Simulation summary

freestanding (010)-oriented Hf0.5Zr0.5O2 thin film 2 cation layers thick, cut from the ferroelectric orthorhombic Pca2_1 phase, polar axis c, Hf and Zr in alternate planes, bare
functional: r²SCAN on r²SCAN+rVV10 geometries
remark: not checked against measurements
ΔE_bulk of the parent phase relative to the m-phase (P21/c): 54.6 meV per cation